Simulation summary

We ran HSE06-D3//r2SCAN+rVV10 on GaMe3 adsorbed on hydroxylated monoclinic ZrO2(-111), with 4.5 bridging OH per nm² (coverage 0.75 per nm², intact) (remark: not checked against measurements; a bond of the surface opens) and found that its adsorption energy E_ads (negative = exothermic) is -1.50 eV.